Calculated properties

an Al dangling bond (backed by three N) with Ge in place of the Al near the interface of Si3N4 on the polar faces of Al0.25Ga0.75N, 0.7 Å into the Al0.25Ga0.75N from interface 1, the metal face, (0001), of Al0.25Ga0.75N against Si3N4 by r2SCAN meta-GGA (remark: one site in one model; shallow levels aren't counted; the defect moves or rebonds away from this site) => stable charge with the Fermi level at the VBM of Al0.25Ga0.75N 2 e, stable charge with the Fermi level at the CBM of Al0.25Ga0.75N 0.00 e